Compound & System & Theory & Remark & Result \\
\hline
a parallel bilayer of GaS in AbbA BccB stacking & sites lettered from the bottom, anions in capitals, doped by two symmetric gates, carriers at 300 K, atoms held fixed & rev-vdW-DF2 & not checked against measurements & proportion of carriers residing in layer 1 from the bottom for a total sheet electron density of 0.3×10¹³ cm⁻² 0.52; proportion of carriers residing in layer 2 from the bottom for a total sheet electron density of 0.3×10¹³ cm⁻² 0.48; proportion of carriers residing in layer 1 from the bottom for a total sheet electron density of 1×10¹³ cm⁻² 0.51; proportion of carriers residing in layer 2 from the bottom for a total sheet electron density of 1×10¹³ cm⁻² 0.49; proportion of carriers residing in layer 1 from the bottom for a total sheet electron density of 3×10¹³ cm⁻² 0.50; proportion of carriers residing in layer 2 from the bottom for a total sheet electron density of 3×10¹³ cm⁻² 0.50 \\
a 4-layer stack of WS2 in AbA BcB AbA BcB stacking & sites lettered from the bottom, anions in capitals, doped by two symmetric gates, carriers at 300 K, atoms held fixed & LDA & not checked against measurements & proportion of carriers residing in layer 1 from the bottom for a total sheet electron density of 0.3×10¹³ cm⁻² 0.18; proportion of carriers residing in layer 2 from the bottom for a total sheet electron density of 0.3×10¹³ cm⁻² 0.28; proportion of carriers residing in layer 3 from the bottom for a total sheet electron density of 0.3×10¹³ cm⁻² 0.40; proportion of carriers residing in layer 4 from the bottom for a total sheet electron density of 0.3×10¹³ cm⁻² 0.14; proportion of carriers residing in layer 1 from the bottom for a total sheet electron density of 1×10¹³ cm⁻² 0.20; proportion of carriers residing in layer 2 from the bottom for a total sheet electron density of 1×10¹³ cm⁻² 0.27 \\
bilayer PtSe₂ stacked AbC AcB with one layer rotated in plane by 180° & bottom-up stacking notation, uppercase anions, clamped-ion calculation with symmetric dual-gate doping and 300 K carriers & r2SCAN+rVV10 & not checked against measurements & proportion of carriers residing in layer 1 from the bottom for a total sheet electron density of 0.3×10¹³ cm⁻² 0.45; proportion of carriers residing in layer 2 from the bottom for a total sheet electron density of 0.3×10¹³ cm⁻² 0.55; proportion of carriers residing in layer 1 from the bottom for a total sheet electron density of 1×10¹³ cm⁻² 0.45; proportion of carriers residing in layer 2 from the bottom for a total sheet electron density of 1×10¹³ cm⁻² 0.55; proportion of carriers residing in layer 1 from the bottom for a total sheet electron density of 3×10¹³ cm⁻² 0.45; proportion of carriers residing in layer 2 from the bottom for a total sheet electron density of 3×10¹³ cm⁻² 0.55 \\
a 4-layer stack of MoSe2 in AbA BcB CaC AbA stacking & sites lettered from the bottom, anions in capitals, doped by two symmetric gates, carriers at 300 K, atoms held fixed & rev-vdW-DF2 & not checked against measurements & proportion of carriers residing in layer 1 from the bottom for a total sheet electron density of 0.3×10¹³ cm⁻² 0.30; proportion of carriers residing in layer 2 from the bottom for a total sheet electron density of 0.3×10¹³ cm⁻² 0.41; proportion of carriers residing in layer 3 from the bottom for a total sheet electron density of 0.3×10¹³ cm⁻² 0.23; proportion of carriers residing in layer 4 from the bottom for a total sheet electron density of 0.3×10¹³ cm⁻² 0.06; proportion of carriers residing in layer 1 from the bottom for a total sheet electron density of 1×10¹³ cm⁻² 0.29; proportion of carriers residing in layer 2 from the bottom for a total sheet electron density of 1×10¹³ cm⁻² 0.38 \\
an antiparallel bilayer of WS2 on MoS2 in AbA CbC stacking & sites lettered from the bottom, anions in capitals, strained to a common lattice, doped by two symmetric gates, carriers at 300 K, atoms held fixed & r2SCAN+rVV10 & not checked against measurements & proportion of carriers residing in layer 1 from the bottom for a total sheet electron density of 0.3×10¹³ cm⁻² 1; proportion of carriers residing in layer 2 from the bottom for a total sheet electron density of 0.3×10¹³ cm⁻² 0.00; proportion of carriers residing in layer 1 from the bottom for a total sheet electron density of 1×10¹³ cm⁻² 1; proportion of carriers residing in layer 2 from the bottom for a total sheet electron density of 1×10¹³ cm⁻² 0.00; proportion of carriers residing in layer 1 from the bottom for a total sheet electron density of 3×10¹³ cm⁻² 0.93; proportion of carriers residing in layer 2 from the bottom for a total sheet electron density of 3×10¹³ cm⁻² 0.07 \\
bilayer H-MoTe₂ at 0° twist with the stacking sequence AbA BcB & bottom-up stacking notation, uppercase anions, clamped-ion calculation with symmetric dual-gate doping and 300 K carriers & r2SCAN+rVV10 & not checked against measurements & proportion of carriers residing in layer 1 from the bottom for a total sheet electron density of 0.3×10¹³ cm⁻² 0.71; proportion of carriers residing in layer 2 from the bottom for a total sheet electron density of 0.3×10¹³ cm⁻² 0.29; proportion of carriers residing in layer 1 from the bottom for a total sheet electron density of 1×10¹³ cm⁻² 0.64; proportion of carriers residing in layer 2 from the bottom for a total sheet electron density of 1×10¹³ cm⁻² 0.36; proportion of carriers residing in layer 1 from the bottom for a total sheet electron density of 3×10¹³ cm⁻² 0.57; proportion of carriers residing in layer 2 from the bottom for a total sheet electron density of 3×10¹³ cm⁻² 0.43 \\
bilayer SnSe₂ stacked AbC AcB with one layer rotated in plane by 180° & bottom-up stacking notation, uppercase anions, clamped-ion calculation with symmetric dual-gate doping and 300 K carriers & rev-vdW-DF2 with spin-orbit coupling & not checked against measurements & proportion of carriers residing in layer 1 from the bottom for a total sheet electron density of 0.3×10¹³ cm⁻² 0.34; proportion of carriers residing in layer 2 from the bottom for a total sheet electron density of 0.3×10¹³ cm⁻² 0.66; proportion of carriers residing in layer 1 from the bottom for a total sheet electron density of 1×10¹³ cm⁻² 0.35; proportion of carriers residing in layer 2 from the bottom for a total sheet electron density of 1×10¹³ cm⁻² 0.65; proportion of carriers residing in layer 1 from the bottom for a total sheet electron density of 3×10¹³ cm⁻² 0.37; proportion of carriers residing in layer 2 from the bottom for a total sheet electron density of 3×10¹³ cm⁻² 0.63 \\
antiparallel MoSe₂-on-WSe₂ heterobilayer with AbA CbC stacking & site order bottom to top, uppercase = anion, coherently strained layers, symmetric double-gate doping, Tel = 300 K, fixed ions & rev-vdW-DF2 & not checked against measurements & proportion of carriers residing in layer 1 from the bottom for a total sheet electron density of 0.3×10¹³ cm⁻² 0.23; proportion of carriers residing in layer 2 from the bottom for a total sheet electron density of 0.3×10¹³ cm⁻² 0.77; proportion of carriers residing in layer 1 from the bottom for a total sheet electron density of 1×10¹³ cm⁻² 0.26; proportion of carriers residing in layer 2 from the bottom for a total sheet electron density of 1×10¹³ cm⁻² 0.74; proportion of carriers residing in layer 1 from the bottom for a total sheet electron density of 3×10¹³ cm⁻² 0.30; proportion of carriers residing in layer 2 from the bottom for a total sheet electron density of 3×10¹³ cm⁻² 0.70 \\
bilayer ZrSe₂ stacked AbC AcB with one layer rotated in plane by 180° & bottom-up stacking notation, uppercase anions, clamped-ion calculation with symmetric dual-gate doping and 300 K carriers & r2SCAN+rVV10 & not checked against measurements & proportion of carriers residing in layer 1 from the bottom for a total sheet electron density of 0.3×10¹³ cm⁻² 0.18; proportion of carriers residing in layer 2 from the bottom for a total sheet electron density of 0.3×10¹³ cm⁻² 0.82; proportion of carriers residing in layer 1 from the bottom for a total sheet electron density of 1×10¹³ cm⁻² 0.31; proportion of carriers residing in layer 2 from the bottom for a total sheet electron density of 1×10¹³ cm⁻² 0.69; proportion of carriers residing in layer 1 from the bottom for a total sheet electron density of 3×10¹³ cm⁻² 0.42; proportion of carriers residing in layer 2 from the bottom for a total sheet electron density of 3×10¹³ cm⁻² 0.58 \\
4 ML MoS₂ with layer sequence (AbA)(BcB)(CaC)(AbA) & bottom-up stacking notation, uppercase anions, clamped-ion calculation with symmetric dual-gate doping and 300 K carriers & LDA & not checked against measurements & proportion of carriers residing in layer 1 from the bottom for a total sheet electron density of 0.3×10¹³ cm⁻² 0.36; proportion of carriers residing in layer 2 from the bottom for a total sheet electron density of 0.3×10¹³ cm⁻² 0.40; proportion of carriers residing in layer 3 from the bottom for a total sheet electron density of 0.3×10¹³ cm⁻² 0.20; proportion of carriers residing in layer 4 from the bottom for a total sheet electron density of 0.3×10¹³ cm⁻² 0.05; proportion of carriers residing in layer 1 from the bottom for a total sheet electron density of 1×10¹³ cm⁻² 0.35; proportion of carriers residing in layer 2 from the bottom for a total sheet electron density of 1×10¹³ cm⁻² 0.38 \\
pair of In₂S₃ monolayers isostructural with α-In₂Se₃ and stacked fourfold side to fourfold side as AcBbA (lower) and BcCaB (upper) & bottom-up stacking notation, uppercase anions, clamped-ion calculation with symmetric dual-gate doping and 300 K carriers & LDA & not checked against measurements & proportion of carriers residing in layer 1 from the bottom for a total sheet electron density of 0.3×10¹³ cm⁻² 0.48; proportion of carriers residing in layer 2 from the bottom for a total sheet electron density of 0.3×10¹³ cm⁻² 0.52; proportion of carriers residing in layer 1 from the bottom for a total sheet electron density of 1×10¹³ cm⁻² 0.48; proportion of carriers residing in layer 2 from the bottom for a total sheet electron density of 1×10¹³ cm⁻² 0.52; proportion of carriers residing in layer 1 from the bottom for a total sheet electron density of 3×10¹³ cm⁻² 0.48; proportion of carriers residing in layer 2 from the bottom for a total sheet electron density of 3×10¹³ cm⁻² 0.52 \\